Formula, Theory, Remark, Result
CaHfO3/KTa0.75Nb0.25O3 on SrTiO3(001), a dielectric-dependent hybrid+SOC, this method failed a lab check: barrier for electrons, band offset CBM(KTa₀.₇₅Nb₀.₂₅O₃) − CBM(CaHfO₃) -3.114 eV
"Si(001) with a TiSi₂ overlayer, with interfacial Pd", DFT (r2SCAN), -, interface energy 1.19 J m⁻²